First-principles data

Within r2SCAN, ordered In0.5Al0.5Sb (space group P-4m2) is found to have a r2SCAN+rVV10 band gap at 300 K of 0.88 eV.

ordered Cd0.75Zn0.25Te (space group I-42m) was studied in r2SCAN, where its r2SCAN+rVV10 band gap at 300 K equals 1.17 eV.

Within r2SCAN, Ga2TeS2 (space group I41md) is found to have a r2SCAN+rVV10 band gap at 300 K of 2.14 eV.

CuPt-ordered InAs0.5P0.5 was studied in r2SCAN, where its r2SCAN+rVV10 band gap at 300 K equals 0.40 eV.